fluorinated α-Al2O3(0001), with 15.3 F per nm², reaction Al* + TMEDA(g) → Al(TMEDA)* (TMEDA = tetramethylethylenediamine) at a top Al atom (originally bonded to 3 O and 3 F), 1.37 nm² cell
functional: rev-vdW-DF2//r2SCAN+rVV10
remark: not checked against measurements; a state may be metastable
energy of reaction for ligand uptake: -0.45 eV

bare RuAl(110), surface Ru atom (bonded to 6 Al and 4 Ru, and to Cl and Hf of the adsorbate; 0.2 Å above the adsorbate-free surface's top heavy atom) beside reacted HfCl4 (split into Cl3Hf (on Al and Ru) and Cl (on Al and Ru)), coverage 1.00 per nm²
functional: r2SCAN ΔSCF on r2SCAN+rVV10 geometries
remark: its lab check passed, but had no case like this; other products may be lower
Ru 3d5/2 core-level shift with respect to the substrate line: 0.15 eV
initial-state contribution to the substrate-referenced ruthenium 3d5/2 binding-energy shift: 0.21 eV
final-state component of the Ru 3d5/2 CLS (referenced to the substrate line): -0.06 eV

(2×1)-reconstructed Si(100) surface with each dimer atom capped by one H, C atom (in C6H10; bonded to 2 C, and to Si of the surface; one of 2 alike) of reacted 3-hexyne (inserted into a surface Si-Si bond), coverage 0.85 per nm²
functional: r2SCAN on r2SCAN+rVV10 geometries
remark: other products may be lower
ground-state q$_{Bader}$(C): -0.61 e
Bader charge of C with the core hole (hole charge included): -1.45 e
adsorbate's uptake of Bader electrons in response to core ionisation (overstates the charge transfer): 0.44

free-standing (001) slab of polar orthorhombic (Pca21) Hf$_{0.5}$Zr$_{0.5}$O$_2$ with 6 cation layers, polar axis c, Hf and Zr in alternate planes, with 1 × (NH2⁻ added on the positive face and H⁺ added on the negative face) per 26 Å² cell
functional: one-shot HSE06 on r2SCAN+rVV10 orbitals and geometries
remark: not checked against measurements; sensitive to the arrangement of H; the k-mesh can miss a band edge
ionization energy at the positive polar face: 5.91 eV
ionization potential (IP) of the negative polar face: 7.14 eV
EA of the positively polarized surface: 1.14 eV
depth of the conduction band minimum below the vacuum level of the negative polar face: 2.36 eV
calculated electronic band gap (counting any surface states): 4.8 eV

β-Ga$_2$O$_3$ (C2/m, monoclinic), substitutional titanium on the gallium site (TiGa), octahedral Ga site, charge +1, no free-carrier scattering, 1e20 defects/cm³, averaged over directions
functional: PBEsol (partly with r2SCAN force constants) + T-matrix and Boltzmann transport
remark: the same calculation in r2SCAN missed its lab check on dopants that give free carriers; the defect's scattering is probably a little low; the change in the bonds probably reaches beyond the atoms calculated
LTC at 300 K with a 20 nm boundary MFP: 5.56 W/m·K
LTC at 300 K with a 100 nm boundary MFP: 9.01 W/m·K
LTC at 300 K with a 1000 nm boundary MFP: 13.5 W/m·K

the reaction Ru(EtCp)2* → Ru(cyclo[C(CH2CH2)CHCHCHCH])(EtCp)* + H* on Ru(10-11)
functional: rev-vdW-DF2
stretched C-H bond length in the TS geometry (bond breaking): 1.53 Å
ν‡ (magnitude of the imaginary frequency, fixed slab): 866 cm⁻¹
net Bader charge on the adsorbate in the activated complex: -0.34 e
ΔZPE‡ (forward): -0.17 eV

diamond-cubic Ge (Fd-3m), Mn on Ge's site, net spin 4 μB at charge -1 and 5 μB at charge -2
functional: r²SCAN
remark: the carrier changes its orbital on the way; from an extrapolated curve; such barriers missed their lab check, and real ones can be far lower
classical barrier for hole capture at charge state -2 (configuration-coordinate diagram): 0.87 eV

an adlayer of atomic Mo on Mo(111), 1.2 nm² cell
functional: rev-vdW-DF2
Φ at 0.8 adsorbates per nm²: 4.26 eV
mean Bader charge per adsorbate at 0.8 per nm²: -0.17 e
Φ at 5.8 adsorbates per nm²: 4.20 eV
mean Bader charge per adsorbate at 5.8 per nm²: -0.10 e
Φ at 17.5 adsorbates per nm²: 4.21 eV
mean Bader charge per adsorbate at 17.5 per nm²: -0.03 e

hydroxyl-covered monoclinic HfO$_2$($\bar{1}$11) with OH densities of 2.3 nm⁻² (terminal) and 2.3 nm⁻² (bridging), Mg atom (bonded to 6 C, and to 2 O of the surface) of intact adsorbed MgCp2, coverage 0.76 per nm²
functional: r2SCAN ΔSCF on r2SCAN+rVV10 geometries
remark: its lab check passed, but had no case like this; partly dissociated, with a bond stretched by over 18%; its calibration, in a metal, may not carry over
Mg 2p3/2 BE (vs. E$_{vac}$ of the adsorbate-free surface, one-point calibration to experiment): 55.40 eV

bond-breaking step that turns adsorbed CNH into adsorbed CN plus hydrogen adatom on Co/Si-terminated CoSi$_2$(110)
functional: harmonic transition-state theory on rev-vdW-DF2
remark: this method missed its lab check on barriers
decadic logarithm of the forward rate coefficient in s⁻¹ at 200 °C: 5.7
decadic logarithm of the forward rate coefficient in s⁻¹ at 300 °C: 6.8
decadic logarithm of the forward rate coefficient in s⁻¹ at 400 °C: 7.6
log10 of the reverse rate constant in s⁻¹ at 300 °C, per site at unit coverages: 8.6

first transition state in the aqueous oxidation of the Si-Si bond of Si(OH)2F-SiH3 (a cluster model of silicon) by HO2⁻, 3 further explicit waters, etchant at 1 mol/L, multistep oxidation; at this point: Si-O forms
functional: ωB97M-V/SMD//B3LYP-D4
Wiberg index of the scissile Si–Si bond to the leaving group: 0.89
net atomic charge of the silicon centre from intrinsic atomic orbitals: 1.57 e
net atomic charge of the leaving Si from IAO population analysis: 0.29 e
Wiberg index of the developing Si···O bond: 0.18

second intermediate in the aqueous cleavage of the B-O bond of B(OH)2-OSi(OH)3 (a cluster model of borosilicate glass) by H2PO4⁻, 3 further explicit waters, etchant at 1 mol/L, associative path; at this point: adduct
functional: ωB97M-V/SMD//B3LYP-D4
B-O WBO (bond to leaving group): 0.50
net atomic charge of the boron centre from intrinsic atomic orbitals: 0.89 e
net atomic charge of the leaving O from IAO population analysis: -0.78 e

amorphous multicomponent oxide with In, Ga and Zn cations in a mole ratio of 1:1:4, O atom (bonded to 1 In and 3 Zn; 3.70 Å from the defect) at interstitial H (charge +1; as a hydroxyl; nearest metals Zn at 2.4 Å, Zn at 2.4 Å, Zn at 2.5 Å, Zn at 2.7 Å and Zn at 2.8 Å)
functional: r²SCAN
remark: such values missed their lab check; a learned potential made the glass
¹⁷O quadrupolar coupling constant C_Q: 1.83 MHz
EFG asymmetry parameter η: 0.89

amorphous Al$_2$O$_3$ film with Mo(110) top and bottom electrodes and 6.2 × 10¹⁴ cm⁻² of extra oxygen, Mo atom (bonded to 1 O at 2.21 Å, 8 Mo at 2.53 to 3.30 Å and 1 Al at 2.78 Å; 2.0 Å from the defect's centre; in the electrode's outer plane) at an O vacancy (1.2 Å outside the electrode's outer plane) in a stack
functional: r²SCAN
remark: one small model of the interface; the stack has a lower, rebuilt form
q$_{Bader}$(Mo) in the ground state: 0.07 e

AlN (P63mc), extrinsic stacking fault on (0001), repeated every 52 Å
functional: r²SCAN
remark: not checked against measurements
calculated E$_g$ without the fault: 4.906 eV

low-density amorphous SiO$_2$, one triplet O2 molecule, at one cell's bottleneck, centred 3.41 Å from the nearest atom of the undisturbed glass, closest contact O to O 3.04 Å
functional: r2SCAN+rVV10
remark: the glass is a bond-switching model; the search can miss sites where the gas takes an electron or reacts; the top is approximate, as no saddle converged
distance covered in the barrier-crossing hop: 0.9 Å
largest net host-atom displacement for the hop across the barrier: 0.0 Å
barrier height of that single hop above the higher of its two minima, at coarser numerical settings: 0.00 eV
E$_m$ of that single hop from its lower-energy site (coarser settings): 0.04 eV

substitutional Cu at the Ti site 1.3 Å below the Al-terminated γ-TiAl(110) surface, indices of the four-atom cell
functional: rev-vdW-DF2
remark: this method missed its lab check on pure metals
Cu-for-Ti substitution energy vs. solid copper and titanium: 0.55 eV
segregation energy relative to the equivalent site 4.2 Å below the surface (negative if this site is favored): 0.02 eV

GaN (P6$_3$mc, hexagonal), copper interstitial at the I$_2$ intrinsic stacking fault on the (0001) plane, charge +1
functional: r²SCAN
Bader charge of Cu at the lowest-energy site in the fault: 0.45 e
nearest-neighbour distance of Cu at the lowest-energy site in the fault: 2.015 Å
Bader charge of Cu far from the fault: 0.46 e
d$_{NN}$(Cu) far from the fault: 1.99 Å

Co solutes at the symmetric Σ11 (113)[1$\bar{1}$0] tilt boundary in fcc Cu, substituting for Cu, 1.18 solute atoms per nm²
functional: r2SCAN + Landauer transport
remark: this method missed its lab check on pure metals' clean boundaries; the solute hardly binds there; the solute's site lies off the boundary plane; the functionals differ widely on the added resistance; what a magnetic solute adds depends strongly on the functional; may not be converged
Δγ$_{GB}$ (specific resistance change from the clean GB): 0.0224 fΩ m²
RA: 0.0874 fΩ m²
electron reflection coefficient R (mean): 9.02 %
area-normalised Landauer conductance, G/A: 1.032 ×10¹⁵ S/m²

gaseous HfF2(NMe2)2, name: bis(dimethylamido)difluorohafnium
functional: ωB97M-V//ωB97X-D3(BJ)
remark: not checked against measurements; the ion is at best metastable
anion VDE: 1.20 eV

amorphous Ta2O5 with 4.7 OH per nm², reaction BuSH → SBu* + H* (by S-H scission; BuSH = butanethiol), 1.27 nm² cell
functional: r2SCAN+rVV10
remark: one patch of a glass that a learned potential made; the slab has a lower form
Bader atomic charge of the Ta atom taking part in the reaction, at the transition state: 2.95 e
Bader atomic charge of the O atom taking part in the reaction, at the transition state: -1.23 e
Bader atomic charge of the S atom taking part in the reaction, at the transition state: -0.48 e
Bader atomic charge of the H atom taking part in the reaction, at the transition state: 0.46 e

alpha-AlF$_3$(11$\bar{2}$0), reaction Al(CH3)* + F* + Al(CH3)3(g) → Al(CH3)2* + AlF(CH3)2(g) at a top Al atom (originally bonded to 5 F), 1.39 nm² cell
functional: HSE06-D3(BJ)//r2SCAN+rVV10
remark: not checked against measurements; a state may be metastable
energy of reaction for ligand uptake: 1.27 eV

β-N$_4$Si$_3$ (P6$_3$/m, hexagonal), substitutional iridium on the silicon site (IrSi), net spin 1 μB at charge 0 and 2 μB at charge -1
functional: HSE06
remark: the spin is unsure; such values missed their lab check
energy released on relaxing charge state 0 from the equilibrium geometry of charge state -1 to its own: 0.74 eV
mean number of phonons emitted (Huang–Rhys factor) on relaxing in charge state 0 from the charge -1 geometry: 13
effective phonon energy ħΩ in charge state 0, along the 0/-1 configuration coordinate: 48 meV
energy released on relaxing charge state -1 from the equilibrium geometry of charge state 0 to its own: 0.74 eV
mean number of phonons emitted (Huang–Rhys factor) on relaxing in charge state -1 from the charge 0 geometry: 13
effective phonon energy ħΩ in charge state -1, along the 0/-1 configuration coordinate: 47 meV

Ir (Fm$\bar{3}$m, cubic), interstitial C paired with Cu substituting for Ir, 108-site supercell, 2.04 Å apart, sharing 4 host neighbours, C beside 5 Ir
functional: r²SCAN
remark: not checked against measurements
binding energy (positive for attraction): 0.429 eV